VW₂B₂ in P4/mbm; optB88-vdW; N(E) within ~0.4 eV of EF: 0.464 states/eV per atom